First-principles data

- B1 Co8 Ge7 (space group Pm): DFT (r2SCAN) formation energy from the elements 0.0 eV/atom
- C1 Mo1 N4 Ta4 (space group C2): DFT (r2SCAN) volume 11 Å³ per atom